r2SCAN with half a core hole run on low-density non-crystalline InGaZnO4 (mass density 5.24 g/cm³), O atom (of those within 4 Å) whose 1s level changes most at an O vacancy (charge 0) (remark: such values missed their lab check; a learned potential made the glass; some sites aren't minima in HSE06; some sites include a lasting rearrangement of the glass) finished: site-averaged oxygen K-edge X-ray absorption centroid shift (5 sites bonded to 1 indium and 2 gallium atoms, each referenced to the same atom without the defect) = 0.16 eV, centroid shift of the O K-edge X-ray absorption, same atom with versus without the defect, mean over 8 sites bonded to 1 In, 1 Ga and 1 Zn = -0.07 eV